{"compound": "Al2WVNb2", "space_group": "No. 12", "method": "rev-vdW-DF2", "remark": "doubtful: it includes the strain energy of another functional's geometry", "mixing enthalpy with respect to Imma NbVAl and Imma NbWAl [meV/atom]": -12.07}